Computed values

r2SCAN gives an Ir₂Fe(11-20) slab [P-3m1, no. 164] (4.0 Å film) a work function of 4.8 eV. HISS predicts that a RhIrMnHf(110) slab [F-43m, no. 216] (8.9 Å film) has a work function of 4.2 eV. LDA predicts that the (101) surface of CuAl2Se4 [I-42m] (4.8 Å film) has a work function of 5.9 eV. HSE06 gives a sheet of zirconium(I) chloride a work function of 4.4 eV.